Computed values

Q: What does PBEsol give for P substituting for Ir at the metastable form of the coincidence interface of IrAl(110) with O-terminated α-quartz SiO2(0001) (Γ = 1/1.27 atoms/nm², 10:6 interface supercell, twisted by 0°, SiO2 lattice strained 1.4% and -0.6%) (remark: the same calculation in r2SCAN missed its lab check; an idealized interface, with no sites tried inside the SiO2; the partner has distorted; the clean interface may be only metastable; the conductor would break within itself first; the fracture surfaces are metastable; the bare oxygen-rich face may have a lower form)?
A: The Rice-Wang change in the work of separation per solute atom (negative if embrittling) (solute on the IrAl fracture surface) is 0.39 eV.

Q: What does rev-vdW-DF2//r²SCAN+rVV10 give for the reaction AlCl3 → AlCl2* + Cl* (dissociative adsorption) on bare amorphous InGaZnO4 (1.16 nm² cell) (remark: not checked against measurements; one patch of a glass that a learned potential made)?
A: The adsorption energy before reaction (negative if bound) is -3.43 eV and the reaction energy (from the separated reactants to the product) is -3.65 eV.

Task: estimate the r2SCAN result for Pb at the Σ9 (221)[1-10] symmetric tilt grain boundary in fcc Al (substituting for Al 3.9 Å from the boundary plane, one solute atom per 0.96 nm²) (remark: this method missed its lab check).
Answer: segregation energy from a substitutional site in bulk Al (negative if bound) -0.22 eV

Task: estimate the optB88-vdW//rev-vdW-DF2 result for Si2H6 adsorbed on Ir(111) already carrying 7.8 Si adatoms per square nanometre (periodic surface cell of 1.03 square nanometres) (remark: the same calculation in rev-vdW-DF2 missed its lab check on clean surfaces).
Answer: adsorption energy (negative if bound) -0.42 eV

Task: estimate the r²SCAN+rVV10 result for Ruddlesden-Popper Sr4Ti3O10 with 2 La for Sr and 2 Al for Ti in 2 formula units (lowest arrangement found, stress-free, space group C2) (remark: not checked against measurements).
Answer: computed band gap 2.36 eV

Q: What does r²SCAN-D4/SMD//B3LYP-D4 with no outer waters give for the aqueous conversion of [VOCl2(H2O)3] (distorted octahedral, doublet) to [VOCl2(H2O)2] (square pyramidal, doublet) (balancing H2O in the liquid state) (remark: not checked against measurements)?
A: The standard Gibbs energy change at 25 °C is 0.6 kJ/mol.

Task: estimate the r2SCAN result for H_i near the Al2O3/Al0.25Ga0.75N(0001) interface (5.0 Å into the Al0.25Ga0.75N from interface 2, the N face, (000-1), of Al0.25Ga0.75N against Al2O3, bonded to 1 Ga + 1 N at charge +1, bonded to 1 Al + 2 Ga at charge -1) (remark: one site in one model; the same calculation in HSE06 missed its lab check).
Answer: transition level above valence band of Al0.25Ga0.75N (+1/-1) 2.30 eV

Task: estimate the ωB97M-V/SMD//B3LYP-D4 result for the aqueous Si(SiH3)(OH)2-SiH3 + H2O reaction assisted by H3PO4 (Si–Si cleavage in a cluster model of silicon) (direct mechanism with no adduct intermediate, 3 additional explicit waters, etchant concentration 1 mol/L) (remark: this method missed its lab check).
Answer: electronic energy of the reactant complex relative to the separated reactants -46.8 kJ/mol, electronic energy of the first transition state relative to the separated reactants (Si-O forms, Si-Si breaks and H transfer) 36.9 kJ/mol, electronic energy of the intermediate relative to the separated reactants (with the bond broken and a new group on the center) 28.3 kJ/mol, electronic energy of the second transition state relative to the separated reactants (3 H transfers) 45.5 kJ/mol and electronic energy of the product complex relative to the separated reactants -145.1 kJ/mol

Task: estimate the rev-vdW-DF2 result for (CH3)3CN adsorbed on Mo(321) (periodic surface cell of 1.67 square nanometres).
Answer: work function (0.6 per nm²) 4.17 eV, mean Bader charge per adsorbate (0.6 per nm²) -0.93 e, work function (1.2 per nm²) 3.92 eV, mean Bader charge per adsorbate (1.2 per nm²) -0.94 e, work function (1.8 per nm²) 3.72 eV and mean Bader charge per adsorbate (1.8 per nm²) -0.95 e

Q: What does transition-state theory on ωB97M-V//r²SCAN+rVV10 give for the reaction O-H* + Hf(MeCp)2Me(OMe) → O-Hf(MeCp)2Me* + MeOH (Hf(MeCp)2Me(OMe) = methoxo(methyl)bis(methylcyclopentadienyl)hafnium) at a full inhibitor layer of butanethiol (bound by BuSH + OH* → C4H9S* + H2O; 3.3 per nm²) on a-HfO2 with a surface OH coverage of 6.7 per nm² (1.19 nm² surface unit cell, gas-phase pressure of 10 Pa) (remark: not checked against measurements; a surface atom is drawn up, over an unknown barrier; an unconfirmed saddle; one patch of a glass that a learned potential made; with estimated vibrations)?
A: The log10 of the rate constant of the reaction from the adsorbed state in s⁻¹ (250 °C) is -5.3.

Q: What does ωB97X-D3(BJ) give for the insertion reaction Al(CH3)2Cl + SiH2 → Al(SiH2Cl)(CH3)2 in the gas phase?
A: The Al-Cl distance (broken bond, in the product) is 3.69 Å, the Al-Cl Mayer bond order (broken bond, in the product) is 0.03, the Al-Si distance (new bond in the product) is 2.45 Å, the Al-Si Mayer bond order (new bond in the product) is 0.86, the Si-Cl distance (new bond in the product) is 2.08 Å and the Si-Cl Mayer bond order (new bond in the product) is 1.06.

Task: estimate the r²SCAN ΔSCF on r²SCAN+rVV10 geometries result for a C atom (bonded to H and 2 C, and to Ni of the surface) of intact adsorbed hexafluoroacetylacetone (enol) on bare NiSi(010), in the setting Pnma, whose b is the shortest axis (coverage 0.89 per nm²) (remark: not checked against measurements; the thin slab distorts; the surface is metastable, as it has a lower form).
Answer: core-level C 1s binding-energy shift (relative to C bonded to H and 2 C in gaseous Hhfac, after adding the adsorbate-free surface's work function) -2.39 eV, initial-state part of the C 1s shift (relative to C bonded to H and 2 C in gaseous Hhfac, after adding the adsorbate-free surface's work function) 0.62 eV and final-state (screening) part of the C 1s shift (relative to C bonded to H and 2 C in gaseous Hhfac, after adding the adsorbate-free surface's work function) -3.01 eV

Q: What does scalar-relativistic MP2 give for an isolated pair of neutral P and Zn atoms (lowest electronic state found, head-on collision, by centre-of-mass energy) (remark: not checked against measurements)?
A: The distance of closest approach (at 1 eV) is 1.870 Å, the distance of closest approach (at 3 eV) is 1.680 Å, the distance of closest approach (at 10 eV) is 1.431 Å, the distance of closest approach (at 30 eV) is 1.176 Å, the distance of closest approach (at 100 eV) is 0.899 Å and the distance of closest approach (at 300 eV) is 0.690 Å.

Q: What does HSE06 give for ruthenium substituting for indium (Ru_{In}) in cubic In2O3 (charge +2, spin 3/2, on the In site with 6 O at a mean 2.18 Å, about S6 symmetry, nucleus: O with 4 In at 2.10 to 2.26 Å, 4.04 Å from the atom with the most spin, mean of 6 alike)?
A: The principal ¹⁷O hyperfine value (smallest in size) is -0.81 MHz, the principal ¹⁷O hyperfine value (middle in size) is -1.85 MHz, the principal ¹⁷O hyperfine value (largest in size) is -3.33 MHz and the core-polarization part of the isotropic ¹⁷O hyperfine coupling is 0.93 MHz.

Task: estimate the PBE0-D3(BJ) result for the gas-phase reaction Rh(MeCp)(chd) → Rh(chd) + MeCp (chd: 1,3-cyclohexadiene).
Answer: shortest Rh-C distance to the leaving ligand in the reactant 2.191 Å, longest Rh-C distance to the leaving ligand in the reactant 2.265 Å, total Wiberg-Mayer bond order to the leaving ligand 1.15, Bader charge on the leaving ligand in the reactant -0.25 e and electronic dissociation energy to unrelaxed fragments 484 kJ/mol

Task: estimate the r²SCAN+rVV10 result for (0001)-oriented wurtzite-type AlN between Zr-terminated ZrB2(0001) electrodes at zero bias (film thickness 8 cation planes, AlB2-structured ZrB2 strained in-plane to match the film, atomically sharp interfaces, single-domain state) (remark: not checked against measurements).
Answer: out-of-plane electric field in the film (negative if it opposes the polarization) 12.3 MV/cm

Task: estimate the ωB97M-V/C-PCM//B3LYP-D4 result for the aqueous cleavage of the Ti-N bond of Ti(OOH)(OH)2-NHTi(OH)3 (a cluster model of titanium nitride in peroxide) by OH⁻ (hydrolysis in 1 M etchant with 3 extra explicit solvent waters) (remark: this method missed its lab check; the change with temperature is unreliable; the metal has fewer neighbors than in many solids, so may react far more easily than its film; the metal may hold too few waters; ωB97M-V's barriers on metals are below measured ones; forms with a further bridge, which can be much lower, were left out).
Answer: log10 of the Eyring rate per bond in s⁻¹ (80 °C, 1 mol/L of etchant) 12.6

Q: What does r2SCAN give for a Ga atom (neighbours O at 1.81, 1.83 and 1.84 Å; H at 1.65 Å; nearest metal Zn at 2.91 Å; 1.65 Å from the defect) at an O vacancy holding one H (charge -1; as H on metal; the missing O was bonded to 1 In, 1 Ga and 2 Zn; nearest metals Zn at 2.0 Å, Ga at 2.0 Å, In at 2.1 Å, Zn at 2.3 Å and Zn at 3.4 Å) in amorphous In-Ga-Zn oxide (In:Ga:Zn = 1:1:2) (remark: not checked against measurements; a learned potential made the glass; it may ionize in a larger cell; metals trap two of the electrons, and in HSE06 such forms are almost never as stable as charge +1; without the cell's charged background, about 0.2 eV higher per unit of positive charge; with the core hole its sign may differ)?
A: The initial-state Ga 1s binding-energy shift (relative to its element's mean in the defect-free film) is 0.01 eV and the initial-state Ga 1s binding-energy shift (relative to the same atom without the defect) is 0.21 eV.

Q: What does HSE06 give for carbon substituting for silicon next to boron substituting for silicon (C_{Si}–B_{Si}) in beta-Si3N4 (charge +1, spin 1, about Cs symmetry, nucleus: N with 1 B at 1.57 Å and 2 Si at 1.73 Å, 2.45 Å from the atom with the most spin, mean of 2 alike)?
A: The principal ¹⁴N hyperfine value (smallest in size) is 3.22 MHz, the principal ¹⁴N hyperfine value (middle in size) is 3.39 MHz, the principal ¹⁴N hyperfine value (largest in size) is 11.5 MHz and the core-polarization part of the isotropic ¹⁴N hyperfine coupling is -2.53 MHz.

Task: estimate the r2SCAN result for interstitial C near the SiO2/4H-SiC interfaces on both polar faces (0.7 Å into the 4H-SiC from interface 2, the C face, (000-1), of 4H-SiC against SiO2, bonded to 1 C + 3 Si at charge +2, bonded to 1 C + 1 H + 2 Si at charge -2, Fermi level at the VBM of 4H-SiC, against graphite) (remark: one site in one model; not checked against measurements).
Answer: formation energy (charge +2) 3.10 eV, formation energy (charge +1) 3.23 eV and formation energy (charge 0) 4.04 eV

Q: What does r2SCAN give for titanium at an interstitial site (Ti_{i}) in c-BAs (remark: the spin is unsure; a lower state may be missing)?
A: The unpaired electrons (charge +2) is 2, the unpaired electrons (charge -1) is 1, the local moment on the Ti atom (charge +2, in its PAW sphere) is 0.99 μB and the local moment on the Ti atom (charge -1, in its PAW sphere) is 0.39 μB.

Task: estimate the ωB97M-V//r²SCAN+rVV10 result for SrCp2 adsorbed on α-cristobalite SiO2(101) with 4.9 single silanols per nm² (coverage 0.61 × 10¹⁴ cm⁻², molecular state) (remark: the same calculation in r2SCAN+rVV10 missed its lab check).
Answer: adsorption energy (negative if bound) -1.70 eV

Q: What does ωB97M-V//ωB97X-D3(BJ) give for the gas-phase dissociative ionization e⁻ + ReO(OMe) → ReO⁺ + OCH3 + 2 e⁻ (remark: not checked against measurements; a ground state's spin is unsure)?
A: The thermochemical threshold energy at 0 K is 13.23 eV.

Task: estimate the ωB97M-V without VV10//ωB97X-D3(BJ) result for gaseous c-C4F7 (name: heptafluorocyclobutyl radical) (remark: not checked against measurements).
Answer: mean static electronic polarizability 7.73 Å³